Computed values

compound, case, method, remark, vacuum level of the positively polarized surface relative to the negatively polarized surface [eV]
"free-standing ZrO2 slab (parent phase: polar orthorhombic Pca21, orientation: (001), cation layers: 3)", "polar axis ∥ c, adsorbate-free", r2SCAN on r2SCAN+rVV10 geometries, not checked against measurements; it may have no barrier to the lower form; only metastable, -2.26
(0001) slab in vacuum with 6 cation layers cleaved from bulk wurtzite ZnO (space group P6_3mc), "(2×2) surface cell of 36 Å², Cl⁻ added to the positive face and H⁺ to the negative face, 1 of each", r2SCAN on r2SCAN+rVV10 geometries, "not checked against measurements; unsure, as the film's gap is nearly or fully closed in r2SCAN+rVV10; sensitive to the arrangement of H", -1.88